First-principles data

r2SCAN+rVV10 with HSE06 band edges gives a C15 MgCu$_2$(100)/cubic SrF$_2$(111) Schottky contact (remark: this method failed a lab check: a barrier's change between two metals on one substrate) an electron injection barrier of 1.94 eV and a hole injection barrier of 7.13 eV.